Calculations on the band of the antisymmetric N-H stretch of weakly hydrogen-bonded NH2 bonded to Si (the higher in wavenumber of 2 such; one mode per cell) at the reacting site after the step Mo(CO)6 → Mo(CO)5* + CO on β-Si3N4(0001) surface terminated with 6.0 NH2 and 6.0 NH per nm² (1.5 nm² supercell) with PBEsol (remark: the product may have lower forms) yield an average length of the bonds undergoing the stretching vibration of 1.020 angstrom.
Calculations on the band of the Si-O stretch of OH bonded to Si (mixed with the motion of the slab's own bonds; the higher in wavenumber of 2 such; one mode per cell) at the reacting site after the step O-H* + SiMe2(NMe2)2 → O-SiMe2(NMe2)* + HNMe2 on (101) surface of α-cristobalite SiO2 with 4.9 Q³ silanols/nm² (1.6 nm² supercell) with rev-vdW-DF2 (remark: the product may have lower forms) yield an average length of the bonds undergoing the stretching vibration of 1.629 angstrom.
With r²SCAN+rVV10, we obtain for the band of the Mo-O stretch of O bonded to Mo and Si (mixed with the skeletal bend at Si bonded to O and three Si; one mode per cell) at the reacting site after the step MoO2Cl2 → MoO2Cl* + Cl* on clean Si(100)-p(2×2) with buckled dimers (1.2 nm² supercell) (remark: the product may have lower forms) an average length of the bonds undergoing the stretching vibration of 1.912 angstrom, a longitudinal interatomic force constant (Cartesian IFC) of the bond of 16.9 eV/Å² and a fraction of the band's vibrational character from the assigned motion of 65 %.
With PBEsol, we obtain for the band of the antisymmetric Hf-N stretch of N bonded to two C and Hf (mixed with the rock of CH3 bonded to N; 2 modes per cell) at the reacting site after the step Ge-H* + Hf(NMe2)4 → Ge-Hf(NMe2)3* + HNMe2 on Ge(100)-(2×1), with one H on each dimer atom (1.3 nm² cell) (remark: the product may have lower forms) an average length of the bonds undergoing the stretching vibration of 2.002 angstrom.
Calculations on the band of the C-N stretch of NH bonded to C and Hf (mixed with the bend of CH bonded to two C; one mode per cell) at the reacting site after the step OH* + aniline → NHPh* + H2O on hydroxylated (-111) face of monoclinic-phase HfO2 with singly coordinated OH at 2.3 nm⁻² and bridging OH at 2.3 nm⁻² (1.3 nm² supercell) with r²SCAN+rVV10 (remark: the product may have lower forms) yield an average length of the bonds undergoing the stretching vibration of 1.394 angstrom, a longitudinal interatomic force constant (Cartesian IFC) of the bond of 25.1 eV/Å² and a fraction of the band's vibrational character from the assigned motion of 44 %.
With r²SCAN+rVV10, we obtain for the band of the Hf-O stretch of O bonded to two Al and Hf (mixed with the skeletal bend at Al bonded to six O; Al-O stretch of O bonded to two Al and Hf; one mode per cell) at the reacting site after the step O-H* + HfI4 → O-HfI3* + HI on hydroxylated α-Al2O3(0001) (15.3 bridging OH/nm²) (1.4 nm² supercell) (remark: the product may have lower forms) an average length of the bonds undergoing the stretching vibration of 1.951 angstrom, a longitudinal interatomic force constant (Cartesian IFC) of the bond of 16.9 eV/Å² and a fraction of the band's vibrational character from the assigned motion of 38 %.
Calculations on the band of the symmetric C-H stretch of CH3 bonded to Si (3 modes per cell) at the reacting site after the step O-H* + SiMe3(NMe2) → O-SiMe3* + HNMe2 on hydroxyl-bearing (111) face of In2O3 (bixbyite structure) with 3.4 OH per nm² in bridging sites (1.8 nm² supercell) with PBEsol (remark: the product may have lower forms) yield an average length of the bonds undergoing the stretching vibration of 1.106 angstrom.
Calculations on the band of the N-C stretch of CH2 bonded to C and N (mixed with the N-C stretch of CH3 bonded to N; skeletal bend at Hf bonded to five N; one mode per cell) at the reacting site after the step N-H* + Hf(NEtMe)4 → N-Hf(NEtMe)3* + HNEtMe on AlN(10-10) surface with each top-layer Al capped by one NH2 and each top-layer N by one H (0.9 nm² supercell) with rev-vdW-DF2 (remark: the product may have lower forms) yield an average length of the bonds undergoing the stretching vibration of 1.456 angstrom.